Simulation summary

| compound | system | functional | separation of the boron and fluorine atoms between which the reaction forms a bond [Å] | Mayer bond index of the B-F bond that the reaction creates |
|---|---|---|---|---|
| reactant adduct in the vapor-phase ligand-exchange step NbHF4 + BH3 → NbH2F3 + BH2F | singlet | ωB97X-D3(BJ) | 2.88 | 0.00 |
| intermediate species in the vapor-phase ligand exchange of MoHF5 with BH3 producing MoH2F4 and BH2F | singlet, with both the old and the new bonds, off the path | ωB97X-D3(BJ) | 1.47 | 0.72 |